Simulation summary

r²SCAN+rVV10 gives rock salt AlN with In on 8.33% of the cation sites and Lu on 8.33% of the cation sites (stress-free, one quasi-random Al40In4Lu4N48 cell) an effective coordination number of Al of 5.8, an average bond length lav of Al of 2.051 angstrom, an effective coordination number of Lu of 5.9, an average bond length lav of Lu of 2.212 angstrom, an effective coordination number of In of 5.8 and an average bond length lav of In of 2.190 angstrom. r²SCAN+rVV10 gives layered hexagonal AlN co-doped with 4.17 cat% Ca and 4.17 cat% Ge, held flat (unstressed, disorder represented by a single Al44Ca2Ge2N48 quasirandom cell) an effective coordination number of Al of 4.6, an average bond length lav of Al of 1.950 angstrom, an effective coordination number of Ca of 5.0, an average bond length lav of Ca of 2.198 angstrom, an effective coordination number of Ge of 4.7 and an average bond length lav of Ge of 1.942 angstrom. r²SCAN+rVV10 predicts that zinc and silicon co-doped zinc blende Al0.67Sc0.33N, 4.17 at.% Zn and 4.17 at.% Si on the cation sublattice (unstressed, disorder represented by a single Al28Sc16Si2Zn2N48 quasirandom cell) has an effective coordination number of Al of 4.0, an average bond length lav of Al of 1.909 angstrom, an effective coordination number of Sc of 4.0, an average bond length lav of Sc of 2.069 angstrom, an effective coordination number of Zn of 4.0 and an average bond length lav of Zn of 2.037 angstrom. r²SCAN+rVV10 gives h-BN-like AlN with 6.25% Si and 2.08% compensating vacancies on the cation sublattice, constrained to be planar (film constrained in plane to the (0001) net of the wurtzite phase, equibiaxial strain -1%, alloy modeled by one Al44Si3N48 SQS) an effective coordination number of Al of 3.4, an average bond length lav of Al of 1.800 angstrom, an effective coordination number of Si of 3.6, an average bond length lav of Si of 1.699 angstrom, an effective coordination number of N of 3.3 and an average bond length lav of N of 1.792 angstrom. r²SCAN+rVV10 gives monoclinic (P21/c) ZrO2 with Al on 3.12% of cation sites and H on 1.56% of anion sites (unstressed, disorder represented by a single Zr31AlO63H quasirandom cell) an effective coordination number of Al of 4.9, an average bond length lav of Al of 1.904 angstrom, an effective coordination number of Zr of 6.7, an average bond length lav of Zr of 2.138 angstrom, an effective coordination number of O of 3.4 and an average bond length lav of O of 2.131 angstrom. r²SCAN+rVV10 gives layered hexagonal AlN co-doped with 8.33 cat% Zn and 8.33 cat% Hf, held flat (film constrained in plane to the (0001) net of the wurtzite phase, equibiaxial strain +3%, alloy modeled by one Al40Zn4Hf4N48 SQS) an effective coordination number of Al of 4.0, an average bond length lav of Al of 1.902 angstrom, an effective coordination number of Zn of 4.2, an average bond length lav of Zn of 2.025 angstrom, an effective coordination number of Hf of 4.6 and an average bond length lav of Hf of 2.047 angstrom. r²SCAN+rVV10 gives rock-salt Al0.67Sc0.33N co-doped with 4.17 at.% Ca and 4.17 at.% Hf (cation basis) (unstressed, disorder represented by a single Al28Sc16Hf2Ca2N48 quasirandom cell) an effective coordination number of Al of 5.8, an average bond length lav of Al of 2.085 angstrom, an effective coordination number of Sc of 5.9, an average bond length lav of Sc of 2.177 angstrom, an effective coordination number of Ca of 5.9 and an average bond length lav of Ca of 2.276 angstrom. r²SCAN+rVV10 predicts that layered hexagonal (held flat) AlN with Zr on 6.25% of the cation sites and compensating vacancies on 2.08% of the cation sites (clamped to the wurtzite phase's (0001) plane at +3% biaxial strain, one quasi-random Al44Zr3N48 cell) has an effective coordination number of Al of 4.2, an average bond length lav of Al of 1.905 angstrom, an effective coordination number of Zr of 4.6, an average bond length lav of Zr of 2.065 angstrom, an effective coordination number of N of 4.1 and an average bond length lav of N of 1.913 angstrom.